We ran r2SCAN+U on orthorhombic CuMg14CoO16 (Pmmm) and found that its K/G is 1.39, its longitudinal sound velocity vL is 9.10 km/s, its transverse acoustic velocity is 5.52 km/s, its average acoustic velocity is 6.10 km/s, its Debye temp. is 863 K and its minimal lattice thermal conductivity (k_min) is 2.5 W/(m K).